Simulation summary

formula; space group; functional; remark; magnetic moment per atom [Bohr magnetons per atom]
Bi2TeS2; R3m; r2SCAN+rVV10; -; 0.0
PtGaGe; F-43m; r²SCAN; -; 0.0
Hf4TaOs5; P4/mmm; r²SCAN; -; 0.0
LiTi63; Fmm2; r²SCAN; -; 0.0
Y2GaC; P6_3/mmc; r²SCAN; -; 0.1
Ba2NiZn; R3m; r2SCAN+rVV10; -; 0.0
Ra4CaHf5O15; R-3m; r²SCAN; -; 0.0
Sc2Ni3Ge4; Cmce; r²SCAN; -; 0.0
IrIn3; P4_2/mnm; r2SCAN+rVV10; -; 0.0
TiAl31Bi16Sb16; C2; r2SCAN+rVV10; the magnetic order is undecided; 0.0
TbNi4Cd; F-43m; r²SCAN; "4f moments left out; the magnetic order is undecided"; 0.1
SrBi2Te4; R-3m; r²SCAN; -; 0.0
V3AsTe3; P6_3/m; r²SCAN; -; 0.0
Ruddlesden-Popper Sr4Fe3O10; -; r²SCAN; the magnetic order is undecided; 0.7
Ag16Hg8CrSi7O32; P1; r²SCAN; -; 0.0
Cr5Se8; C2/m; r2SCAN+rVV10; -; 1.1
MnPd3Te8; C2/m; r2SCAN+rVV10; the magnetic order is undecided; 0.0
KCuZrS3; Cmcm; HSE06; -; 0.0
BaTa2O6; Fm-3m; HSE06; -; 0.0
Dy2Ta3Ge4; Pnma; r²SCAN; 4f moments left out; 0.0
Cu3Ag; P4/nmm; r²SCAN; -; 0.0
Ni2Ga2Ge; P-3m1; PBEsol; -; 0.0
antifluorite lithium oxide; -; HSE06; -; 0.0
SrUO4; R-3m; r²SCAN; -; 0.0